Computed values

DFT (r2SCAN) gives AlAs (F-43m) with Te on 1.56% of the As sites (3.4×10²⁰ cm⁻³) (periodic array of neutral dopants, at the undoped r2SCAN lattice) (remark: not checked against measurements) a spin-orbit-induced change in the band-filling energy E$_{F}$ − E$_{c}$ of the undoped host at equivalent rigid-band electron doping of 0.000 eV.